With DFT-r2SCAN, we obtain for Ta5Ru [Cmmm] (+4.5% uniaxial strain along [100]) a density of states within about 0.2 eV of the Fermi level of 0.722 states/eV per atom, an energy relative to the unstrained cell of 22.35 meV/atom and a uniaxial stress, positive in tension of 9.562 GPa. With r²SCAN+rVV10, we obtain for Pb3Sn2Se4Te [R3m] an energy of formation of -0.53 eV per atom. Calculations on Ag3NbSe4 [P-43m] with PET-OMat-S (machine-learned potential) yield a lowest optical phonon at the zone centre (negative if imaginary) of 43.79 cm⁻¹, a mean lattice thermal conductivity at 300 K of 1.896 W/(m K) and a mean lattice thermal conductivity at 300 K with a single isotope of each element of 1.903 W/(m K). With WC, we obtain for AgSbSn [Amm2] a density of states within about 0.2 eV of the Fermi level of 0.371 states/eV per atom, a mean Fermi velocity of 9.864 10⁵ m/s, a Drude plasma energy (mean over directions) of 7.337 eV and a resistivity times mean free path, ρλ (mean over directions) of 10.87 10⁻¹⁶ Ω m². Calculations on La6Sn3O2 [I4/mmm] with DFT-r2SCAN yield an energy of formation of -1.71 eV per atom. With DFT-PBEsol, we obtain for Rb4H2ClBr [P2/m] (at 6 GPa) a volume of 24.4 Å³ per atom. Calculations on HfMoGaC [P-3m1] with DFT-r2SCAN yield a volume of 14.6 Å³ per atom. With SOGGA, we obtain for YInCO [R-3m] an energy of formation of -1.15 eV per atom. Calculations on InCl2Br [C2/m] (+1.5% shear strain between [010] and [001]) with rVV10 yield an energy relative to the unstrained cell of 0.181 meV/atom and a shear stress of 0.136 GPa. With MACE-MPA-0 (machine-learned potential), we obtain for TiNi2Al [I4/mmm] a volume of 12.7 Å³ per atom. With r²SCAN+D3(BJ), we obtain for SO3 [P21/c] (+0.75% biaxial strain in the (001) plane) an energy relative to the unstrained cell of 0.223 meV/atom and a mean in-plane stress, positive in tension of 0.361 GPa. With DFT-HSE06, we obtain for In3Al4P4As3 [R3m] (on the lattice of In3Ga4P4As3) a theoretical smallest direct gap of 1.704 eV.